Simulation summary

- L10 CoPt(110), film 3.8 angstroms in thickness: r2SCAN E_vac − EF 5.16 eV